First-principles data

According to PBE0-D3(BJ)//ωB97X-D3(BJ), the gas-phase ion-pair formation e⁻ + POBr → PO⁺ + Br⁻ + e⁻ (remark: not checked against measurements) has a thermodynamic threshold (T = 0 K) of 8.50 eV. According to r2SCAN+rVV10, one Ta atom on a substrate-free GaS single layer with an isolated S vacancy in the uppermost S plane (remark: not checked against measurements; the top is a crossing of two electronic states; assumes that the spin changes freely) has a penetration barrier through the sheet from the most stable site of 4.04 eV. At the transition-state theory on optB88-vdW//r2SCAN+rVV10 (no better than guessing on published processes) level, the initial uptake of tetrakis(dimethylamido)hafnium after the inhibitor butanethiol (100 Pa; a full layer wherever it stays) on bare Pt(111) versus amorphous HfO2 with 6.7 OH per nm² (precursor at 10 Pa) (remark: r2SCAN+rVV10 missed its lab check on sticking probabilities; first steps on ideal surfaces, not a film's selectivity; one patch of a glass that a learned potential made; the limits are for a further step that takes 1 s or no time; this approach missed its lab check on selectivity; uptake on HfO2 may be too low; uptake on Pt(111) is rough) shows a lower bound on the base-10 logarithm of the uptake rate on Pt(111) relative to HfO2 at 150 °C of -29.0, a lower bound on the base-10 logarithm of the uptake rate on Pt(111) relative to HfO2 at 250 °C of -25.4, a lower bound on the base-10 logarithm of the uptake rate on Pt(111) relative to HfO2 at 350 °C of -22.9, an upper bound for the uptake rate on Pt(111) relative to that on HfO2, as log10, at 150 °C of -25.6, an upper bound for the uptake rate on Pt(111) relative to that on HfO2, as log10, at 250 °C of -20.5 and an upper bound for the uptake rate on Pt(111) relative to that on HfO2, as log10, at 350 °C of -17.0. At the DD-r2SCAN level, substitutional aluminum next to substitutional aluminum (Al_Si–Al_Si) in Si (silicon) (energetically preferred configuration in each charge state) (remark: the pair may not be bound) shows an ε(-1/-2) − Ev of 1.04 eV, a rate of change with pressure of ET − EV for the (-1/-2) level of -2 meV/GPa and a pressure derivative of the (-1/-2) level depth below the conduction-band minimum of -15 meV/GPa. At the ωB97X-D3(BJ) level, gaseous MoCl5(NMe3)⁻ (triplet, anion of: pentachloro(trimethylamine)molybdenum) shows a ZPVE of 3.572 eV. At the TASK on r2SCAN geometries level, P63mc ZnO containing 1.2×10²¹ cm⁻³ of Ge_Zn substitutional defects (2.78% of Zn sites) (periodic dopants in the neutral charge state, lattice vectors of the r2SCAN-relaxed undoped host, spin-orbit effects omitted) (remark: not checked against measurements) shows a valence-band shift ΔEv relative to the undoped crystal, aligned at the host cores of -0.019 eV, a band-unfolding weight of the VBM state of 87 %, a proportion of the VBM wavefunction residing on Ge of 0.0 %, an energy shift of the bottom of the conduction band on doping, with the cores of the host atoms lined up of -0.285 eV, a spectral weight retained by the conduction band edge of 94 % and a Ge-projected weight of the conduction-band edge of 4.6 %. At the RPBE on rescaled r2SCAN geometries level, an isolated 2.33 nm thick (100) slab of TiN (titanium nitride) (space group Fm-3m) (at 300 K, for charge transport in the [001] direction in a slab of 11 atomic planes) (remark: not checked against measurements) shows a G_ball/W (ΔEF = -0.2 eV) of 30.8 G₀/nm, a G_ball/W (ΔEF = -0.1 eV) of 32.1 G₀/nm, a G_ball/W (ΔEF = +0.1 eV) of 33.4 G₀/nm and a G_ball/W (ΔEF = +0.2 eV) of 34.6 G₀/nm. At the a collision-limit estimate on PBE0-D3(BJ) level, the gas-phase reaction AlCl2(NH2) → AlCl2 + NH2 (remark: not checked against measurements) shows a log10 k∞ (s⁻¹), upper bound, 200 °C of -28.9, a log10 k∞ (s⁻¹), upper bound, 300 °C of -20.7 and a log10 k∞ (s⁻¹), upper bound, 400 °C of -14.9.